{"compound": "orthorhombic Ru6TiSi5", "space_group": "Cmmm", "method": "r2SCAN meta-GGA", "remark": "metallic, and in good metals electrons carry most of the heat", "ratio of bulk to shear moduli (K/G)": 2.30, "speed of sound (longitudinal) [km/s]": 7.06, "transverse speed of sound [km/s]": 3.71, "average speed of sound [km/s]": 4.14, "Debye temperature θD [K]": 530, "minimum lattice contribution to the thermal conductivity [W m-1 K-1]": 1.5}
{"compound": "Hf6AuGa", "space_group": "Pm-3", "method": "r2SCAN meta-GGA", "remark": "metallic, and in good metals electrons carry most of the heat", "ratio of bulk to shear moduli (K/G)": 1.79, "speed of sound (longitudinal) [km/s]": 3.94, "transverse speed of sound [km/s]": 2.23, "average speed of sound [km/s]": 2.48, "Debye temperature θD [K]": 272, "minimum lattice contribution to the thermal conductivity [W m-1 K-1]": 0.63}
{"compound": "Lu2Mo3O12", "space_group": "C2/c", "method": "r2SCAN meta-GGA", "ratio of bulk to shear moduli (K/G)": 2.19, "speed of sound (longitudinal) [km/s]": 4.67, "transverse speed of sound [km/s]": 2.49, "average speed of sound [km/s]": 2.78, "Debye temperature θD [K]": 353, "minimum lattice contribution to the thermal conductivity [W m-1 K-1]": 0.98}
{"compound": "monoclinic NiMg5O6", "space_group": "C2/m", "method": "r2SCAN+U", "ratio of bulk to shear moduli (K/G)": 1.33, "speed of sound (longitudinal) [km/s]": 9.18, "transverse speed of sound [km/s]": 5.63, "average speed of sound [km/s]": 6.21, "Debye temperature θD [K]": 881, "minimum lattice contribution to the thermal conductivity [W m-1 K-1]": 2.6}
{"compound": "Nb2V3Al", "space_group": "P63/mmc", "method": "r2SCAN meta-GGA", "remark": "metallic, and in good metals electrons carry most of the heat", "ratio of bulk to shear moduli (K/G)": 3.40, "speed of sound (longitudinal) [km/s]": 6.12, "transverse speed of sound [km/s]": 2.81, "average speed of sound [km/s]": 3.17, "Debye temperature θD [K]": 381, "minimum lattice contribution to the thermal conductivity [W m-1 K-1]": 1.1}
{"compound": "hexagonal AlNiU", "space_group": "P-62m", "method": "r2SCAN meta-GGA", "remark": "metallic, and in good metals electrons carry most of the heat", "ratio of bulk to shear moduli (K/G)": 2.15, "speed of sound (longitudinal) [km/s]": 4.22, "transverse speed of sound [km/s]": 2.26, "average speed of sound [km/s]": 2.52, "Debye temperature θD [K]": 289, "minimum lattice contribution to the thermal conductivity [W m-1 K-1]": 0.72}
{"compound": "orthorhombic Rb2Pt(CN)4 (rubidium tetracyanoplatinate)", "space_group": "Imma", "method": "r2SCAN meta-GGA", "ratio of bulk to shear moduli (K/G)": 3.11, "speed of sound (longitudinal) [km/s]": 2.82, "transverse speed of sound [km/s]": 1.34, "average speed of sound [km/s]": 1.50, "Debye temperature θD [K]": 162, "minimum lattice contribution to the thermal conductivity [W m-1 K-1]": 0.40}
{"compound": "ZrWMo", "space_group": "Imma", "method": "r2SCAN meta-GGA", "remark": "metallic, and in good metals electrons carry most of the heat", "ratio of bulk to shear moduli (K/G)": 2.75, "speed of sound (longitudinal) [km/s]": 5.28, "transverse speed of sound [km/s]": 2.61, "average speed of sound [km/s]": 2.93, "Debye temperature θD [K]": 331, "minimum lattice contribution to the thermal conductivity [W m-1 K-1]": 0.84}
{"compound": "orthorhombic In2Au2Sr", "space_group": "Pnma", "method": "r2SCAN meta-GGA", "remark": "metallic, and in good metals electrons carry most of the heat", "ratio of bulk to shear moduli (K/G)": 3.14, "speed of sound (longitudinal) [km/s]": 3.10, "transverse speed of sound [km/s]": 1.47, "average speed of sound [km/s]": 1.65, "Debye temperature θD [K]": 169, "minimum lattice contribution to the thermal conductivity [W m-1 K-1]": 0.40}
{"compound": "triclinic Cr3VP6O24", "space_group": "P1", "method": "r2SCAN+U", "ratio of bulk to shear moduli (K/G)": 1.36, "speed of sound (longitudinal) [km/s]": 6.34, "transverse speed of sound [km/s]": 3.86, "average speed of sound [km/s]": 4.27, "Debye temperature θD [K]": 551, "minimum lattice contribution to the thermal conductivity [W m-1 K-1]": 1.5}
{"compound": "orthorhombic ZrScP", "space_group": "Pnma", "method": "r2SCAN meta-GGA", "remark": "metallic, and in good metals electrons carry most of the heat", "ratio of bulk to shear moduli (K/G)": 1.80, "speed of sound (longitudinal) [km/s]": 6.47, "transverse speed of sound [km/s]": 3.66, "average speed of sound [km/s]": 4.07, "Debye temperature θD [K]": 460, "minimum lattice contribution to the thermal conductivity [W m-1 K-1]": 1.1}
{"compound": "rhombohedral Cu4BaP2", "space_group": "R-3m", "method": "r2SCAN meta-GGA", "remark": "metallic, and in good metals electrons carry most of the heat", "ratio of bulk to shear moduli (K/G)": 3.55, "speed of sound (longitudinal) [km/s]": 4.46, "transverse speed of sound [km/s]": 2.02, "average speed of sound [km/s]": 2.28, "Debye temperature θD [K]": 266, "minimum lattice contribution to the thermal conductivity [W m-1 K-1]": 0.73}
{"compound": "tetragonal Zn2CuV", "space_group": "P4/mmm", "method": "r2SCAN meta-GGA", "remark": "metallic, and in good metals electrons carry most of the heat", "ratio of bulk to shear moduli (K/G)": 2.10, "speed of sound (longitudinal) [km/s]": 5.14, "transverse speed of sound [km/s]": 2.78, "average speed of sound [km/s]": 3.10, "Debye temperature θD [K]": 391, "minimum lattice contribution to the thermal conductivity [W m-1 K-1]": 1.1}
{"compound": "rhombohedral Y8SiTe4S3", "space_group": "R-3m", "method": "r2SCAN+rVV10", "remark": "metallic, and in good metals electrons carry most of the heat", "ratio of bulk to shear moduli (K/G)": 1.61, "speed of sound (longitudinal) [km/s]": 5.06, "transverse speed of sound [km/s]": 2.95, "average speed of sound [km/s]": 3.27, "Debye temperature θD [K]": 332, "minimum lattice contribution to the thermal conductivity [W m-1 K-1]": 0.71}
{"compound": "K3VO2S2", "space_group": "P21/c", "method": "r2SCAN meta-GGA", "ratio of bulk to shear moduli (K/G)": 1.88, "speed of sound (longitudinal) [km/s]": 4.07, "transverse speed of sound [km/s]": 2.27, "average speed of sound [km/s]": 2.52, "Debye temperature θD [K]": 261, "minimum lattice contribution to the thermal conductivity [W m-1 K-1]": 0.58}
{"compound": "tetragonal FeMgY2C", "space_group": "P4/mmm", "method": "r2SCAN meta-GGA", "remark": "metallic, and in good metals electrons carry most of the heat", "ratio of bulk to shear moduli (K/G)": 1.62, "speed of sound (longitudinal) [km/s]": 5.67, "transverse speed of sound [km/s]": 3.30, "average speed of sound [km/s]": 3.66, "Debye temperature θD [K]": 405, "minimum lattice contribution to the thermal conductivity [W m-1 K-1]": 0.94}
{"compound": "monoclinic Au2Ca8N3", "space_group": "C2/m", "method": "r2SCAN meta-GGA", "remark": "metallic, and in good metals electrons carry most of the heat", "ratio of bulk to shear moduli (K/G)": 3.27, "speed of sound (longitudinal) [km/s]": 4.07, "transverse speed of sound [km/s]": 1.90, "average speed of sound [km/s]": 2.14, "Debye temperature θD [K]": 220, "minimum lattice contribution to the thermal conductivity [W m-1 K-1]": 0.52}
{"compound": "orthorhombic Zn3LaAs3", "space_group": "Pnma", "method": "r2SCAN meta-GGA", "ratio of bulk to shear moduli (K/G)": 1.76, "speed of sound (longitudinal) [km/s]": 4.46, "transverse speed of sound [km/s]": 2.53, "average speed of sound [km/s]": 2.82, "Debye temperature θD [K]": 302, "minimum lattice contribution to the thermal conductivity [W m-1 K-1]": 0.69}
{"compound": "monoclinic C4H4CdN4O6", "space_group": "P21/c", "method": "r2SCAN+rVV10", "ratio of bulk to shear moduli (K/G)": 4.20, "speed of sound (longitudinal) [km/s]": 3.53, "transverse speed of sound [km/s]": 1.50, "average speed of sound [km/s]": 1.70, "Debye temperature θD [K]": 229, "minimum lattice contribution to the thermal conductivity [W m-1 K-1]": 0.74}
{"compound": "monoclinic Ir3RhMn", "space_group": "Cm", "method": "r2SCAN meta-GGA", "remark": "metallic, and in good metals electrons carry most of the heat", "ratio of bulk to shear moduli (K/G)": 1.63, "speed of sound (longitudinal) [km/s]": 5.39, "transverse speed of sound [km/s]": 3.13, "average speed of sound [km/s]": 3.47, "Debye temperature θD [K]": 429, "minimum lattice contribution to the thermal conductivity [W m-1 K-1]": 1.1}
{"compound": "triclinic Fe13Si2", "space_group": "P-1", "method": "r2SCAN meta-GGA", "remark": "metallic, and in good metals electrons carry most of the heat", "ratio of bulk to shear moduli (K/G)": 2.29, "speed of sound (longitudinal) [km/s]": 6.00, "transverse speed of sound [km/s]": 3.15, "average speed of sound [km/s]": 3.53, "Debye temperature θD [K]": 465, "minimum lattice contribution to the thermal conductivity [W m-1 K-1]": 1.3}
{"compound": "monoclinic InTaO4 (indium tantalate)", "space_group": "C2/m", "method": "r2SCAN meta-GGA", "ratio of bulk to shear moduli (K/G)": 3.60, "speed of sound (longitudinal) [km/s]": 5.87, "transverse speed of sound [km/s]": 2.65, "average speed of sound [km/s]": 2.98, "Debye temperature θD [K]": 366, "minimum lattice contribution to the thermal conductivity [W m-1 K-1]": 1.1}
{"compound": "monoclinic Ga2Zn4Ti3", "space_group": "C2/m", "method": "r2SCAN meta-GGA", "remark": "metallic, and in good metals electrons carry most of the heat", "ratio of bulk to shear moduli (K/G)": 1.41, "speed of sound (longitudinal) [km/s]": 5.97, "transverse speed of sound [km/s]": 3.60, "average speed of sound [km/s]": 3.99, "Debye temperature θD [K]": 481, "minimum lattice contribution to the thermal conductivity [W m-1 K-1]": 1.2}
{"compound": "orthorhombic MnCuBaTe3", "space_group": "Cmcm", "method": "r2SCAN+rVV10", "remark": "metallic, and in good metals electrons carry most of the heat", "ratio of bulk to shear moduli (K/G)": 2.93, "speed of sound (longitudinal) [km/s]": 3.11, "transverse speed of sound [km/s]": 1.51, "average speed of sound [km/s]": 1.69, "Debye temperature θD [K]": 166, "minimum lattice contribution to the thermal conductivity [W m-1 K-1]": 0.37}